Computed values

Calculations on a neutral Li interstitial in Na2LiRhH6 (P-3m1) (60-atom cell, from the pure elements) with DFT-r2SCAN yield a formation energy of 0.47 eV.
Calculations on a (001) film of HfCrP (about 8 Å thick, with Fe for the outermost Hf) with DFT-PBEsol (remark: doubtful) yield a density of states within about 0.2 eV of the Fermi level of 0.988 states/eV per atom, a spin polarisation near the Fermi level of -18.39 % and a largest spin moment on one atom of 2.284 μB.
With DFT-PBEsol, we obtain for the (10-10) surface of BaCa3Pd (P63/mmc) (7.0 Å film) a computed band gap of 0.00 eV.
With r²SCAN+rVV10, we obtain for a (001)-oriented surface of low cristobalite (SiO2) (thickness t = 7.0 Å) an ionization potential of 8.38 eV. In experiments on SiO2 (amorphous), the ionisation energy is 9.4 eV.